A Pt dopant on an Ir site in Cs3IrO4 [#139] (1 in 4) was studied in HLE17, where its net spin moment of the cell equals 9.01 μB and its largest spin moment on one atom equals 0.930 μB.

A neutral O interstitial defect in CdRhF6 [#148] (32-atom cell) was studied in DFT (r2SCAN), where its net spin moment of the cell equals 4 μB and its largest spin moment on one atom equals 0.640 μB.

Sc substituting for Ag in chalcopyrite AgInSe2 [I-42d] (1 in 10) was studied in r2SCAN+D3(BJ) (remark: doubtful: the moment doesn't fit the electron count, so bands are partly filled on this k-mesh), where its net spin moment of the cell equals 1.499 μB and its largest spin moment on one atom equals 0.405 μB.

Within vdW-DF2, a neutral Mn vacancy in Rb2MnCl5Br [#107] (36-atom cell) is found to have a net spin moment of the cell of 9 μB and a largest spin moment on one atom of 2.984 μB.

Within DFT (r2SCAN), Zr substituting for Cu in chalcopyrite CuGaTe2 [I-42d] (1 in 8) (remark: doubtful: the moment doesn't fit the electron count, so bands are partly filled on this k-mesh) is found to have a net spin moment of the cell of 2.151 μB and a largest spin moment on one atom of 0.963 μB.

Within DD-PBE0, Ru substituting for V in ZrV2O7 [Pa-3] (1 in 8) is found to have a net spin moment of the cell of 1 μB and a largest spin moment on one atom of 0.592 μB.

Within DFT (PBEsol), Mn substituting for Cu in Ni2CuAl3 [P4/mmm] (1 in 4) (remark: doubtful) is found to have a net spin moment of the cell of 1.706 μB.

A Rh dopant on an Ag site in AgInTe2 [#122] (1 in 10) was studied in DD-r2SCANH (remark: doubtful: the k-mesh, or the interpolation on it, may be too coarse), where its net spin moment of the cell equals 4 μB and its largest spin moment on one atom equals 1.484 μB.

A Fe dopant on a Sn site in rock-salt SnTe [#225] (1 in 16) was studied in DFT (r2SCAN), where its net spin moment of the cell equals 4 μB and its largest spin moment on one atom equals 3.473 μB.

Within DFT (r2SCAN), a Pd dopant on a Zn site in wurtzite ZnSe [#186] (1 in 18) is found to have a net spin moment of the cell of 2 μB and a largest spin moment on one atom of 0.840 μB.

Within DFT (PBEsol), a neutral K interstitial in KCuSe [#194] (24-atom cell) (remark: doubtful) is found to have a net spin moment of the cell of 0.086 μB and a largest spin moment on one atom of 0.004 μB.

A neutral P vacancy (site 2 of 6) in GaAl6P6As [#160] (42-atom cell) was studied in SOGGA (remark: doubtful), where its net spin moment of the cell equals 0.374 μB and its largest spin moment on one atom equals 0.042 μB.

A neutral vanadium vacancy in K2BaMnV2O8 [#164] (28-atom cell) was studied in mBEEF, where its net spin moment of the cell equals 5 μB and its largest spin moment on one atom equals 3.305 μB.

A neutral H interstitial defect in Mg3Cd2ZnS6 [#156] (48-atom cell) was studied in GAM (remark: doubtful: the moment doesn't fit the electron count, so bands are partly filled on this k-mesh), where its net spin moment of the cell equals 0.778 μB and its largest spin moment on one atom equals 0.144 μB.

A W dopant on a vanadium site (next to 6 S) in MoVS3Se [#156] (1 in 6) was studied in r2SCAN+D3(BJ) (remark: doubtful), where its net spin moment of the cell equals 4.491 μB.

Ge substituting for Ga (site 2 of 8) in Ga8Se5S3 [P3m1] (1 in 24) was studied in DFT-LDA (remark: doubtful), where its net spin moment of the cell equals 0.250 μB and its largest spin moment on one atom equals 0.055 μB.